We ran WC on Cs₂Cu₂ZrTe₄ [C222, #21] ((001) biaxial strain, ε∥ = -2.25%, ε⊥ = 0) and found that its E_strain is 7.295 meV/atom and its mean in-plane normal stress in the tension-positive convention is -1.776 GPa.
We ran HSE on Ag₃NbSeTe₃ [Ima2, #46] (ordered Cm structure with 42% unlike-atom pairs) and found that its total energy with respect to the R3m-ordered phase is 2.984 meV/atom.
When Cu₆TaVTe₈ [P-4m2, #115] is calculated with sX-LDA, the calculated bandgap energy is 1.2 eV.
When ZnNbF₆ [Fm-3m, #225] is calculated with vdW-DF-C09, the E_form is -2.9 eV/atom.
We ran SevenNet-0 (machine-learned potential) on LaGeTaO6 [P42nm] and found that its isotropic shear modulus μ (Hill approximation) is 51.59 GPa, its E_VRH is 139.7 GPa, its single-crystal elastic constant C11 is 214.3 GPa, its single-crystal elastic constant C12 is 134.8 GPa, its single-crystal elastic constant C13 is 103.7 GPa and its single-crystal elastic constant C33 is 340.5 GPa.
When Co4Fe3Ni [P-4m2] is calculated with HSE, the volume is 12 Å3/atom.
We ran vdW-DF3-opt1 on Cs₂TiClBr₅ [I4mm, #107] (remark: doubtful) and found that its hole effective mass mh* harmonically averaged over directions is 1.295 m_e.
We ran MACE-MPA-0 (machine-learned potential) on Hg₂Cd₂S₃Se [P4/mmm, #123] and found that its isotropic shear modulus μ (Hill approximation) is 24.05 GPa, its E_VRH is 64.20 GPa, its single-crystal elastic constant C11 is 100.4 GPa, its single-crystal elastic constant C12 is 52.64 GPa, its single-crystal elastic constant C13 is 47.29 GPa and its single-crystal elastic constant C33 is 89.67 GPa.
We ran PBEsol+D3(BJ)+U on SrZnGe₂O₆ [R-3, #148] (remark: doubtful) and found that its hole effective mass mh* harmonically averaged over directions is 1.929 m_e.
When SnZn₅S₃TeSe₂ [Cm, #8] is calculated with PET-OMat-S (machine-learned potential), the lowest zone-center optical phonon frequency (negative if imaginary) is 25.14 cm^-1.
When AlBiTe [Cmc2₁, #36] is calculated with r²SCAN, the E_form is -0.2 eV/atom.
When Sr₂CuAuIn₄ [Amm2, #38] is calculated with r2SCAN+rVV10 (remark: doubtful), the mean density of states in a window of roughly ±0.2 eV centred on EF is 0.382 states/eV per atom.